r2SCAN run on Mg-Mn-Pd compound Mg₂MnPd₆ [P4₂/mnm, No. 136], (110) surface plane finished: work function = 4.4 eV
r2SCAN run on Sr-Pd-Ga compound Sr₂PdGa₃ [P6/mmm, No. 191] finished: shear modulus = 8 GPa, Young's modulus = 22 GPa
a thermal average over PBEsol's bands (fitted to HSE06's, with spin-orbit coupling) run on actinium aluminum oxide AcAlO₃ [Pm3̄m, No. 221] finished: electrons' conductivity mass on HSE06's bands = 0.437 mₑ
PBEsol run on SrBi2Te4 [R-3m] finished: volume = 35 Å³ per atom
r²SCAN+rVV10 run on chalcopyrite MgGeAs₂ finished: lattice thermal conductivity along a at 300 K by the Boltzmann equation in r2SCAN = 14.26 W/(m K), lattice thermal conductivity along b at 300 K by the Boltzmann equation in r2SCAN = 14.26 W/(m K), lattice thermal conductivity along c at 300 K by the Boltzmann equation in r2SCAN = 15.89 W/(m K), free path beyond which half of the heat is carried at 300 K by the Boltzmann equation in r2SCAN = 167.2 nm, mean lattice thermal conductivity with one isotope of each element at 300 K by the Boltzmann equation in r2SCAN = 15.12 W/(m K), share of the heat-carrying phonons' scattering that is by four-phonon collisions at 300 K by the Boltzmann equation in r2SCAN = 9.9 %
r²SCAN, with HSE06's ε∞ run on β-VTeO₄ finished: static dielectric constant = 11
PBEsol run on lanthanum titanium oxide La₃TiO [Pm3̄m, No. 221], (111) surface plane finished: work function = 3.3 eV
r²SCAN+rVV10 run on Ca-In compound CaIn₄ [C2/m, No. 12] finished: shear modulus = 20 GPa, Young's modulus = 53 GPa